Computed values

[DFT-r2SCAN] CaMgAu₂ (No. 166): average Bader volume of Ca = 13.9 Å3, average Bader volume of Mg = 7.2 Å3, average Bader volume of Au = 33.6 Å3
[DFT-r2SCAN] RuIr (P-6m2): average Bader volume of Ru = 13.0 Å3, average Bader volume of Ir = 14.7 Å3